[r²SCAN+rVV10] Ca5Hg3 in I4/mcm: bulk modulus = 33 GPa
[r²SCAN+rVV10] Li2HfSe3 in C2/m: bulk modulus = 46 GPa
[r²SCAN+rVV10] Y4Mg3Zn in P4/mmm: bulk modulus = 48 GPa
[r²SCAN] Y2GeO2 in I4/mmm: bulk modulus = 72 GPa
[r²SCAN+rVV10] Li5Ca2Zn12 in R-3m: bulk modulus = 57 GPa
[PBEsol] NiRhSb6 in C2/m: bulk modulus = 91 GPa
[r²SCAN+rVV10] Pb6InTe8 in R-3: bulk modulus = 23 GPa
[r²SCAN] Sr2Ni in Pnma: bulk modulus = 15 GPa
[r²SCAN+rVV10] CdAs2 in P-3m1: bulk modulus = 57 GPa
[r²SCAN+rVV10] Li2MgPb in Fm-3m: bulk modulus = 34 GPa
[r²SCAN+U] Mn16O3SF24 in I-42m: bulk modulus = 101 GPa
[r²SCAN] Ti5Al2C2N in R-3m: bulk modulus = 166 GPa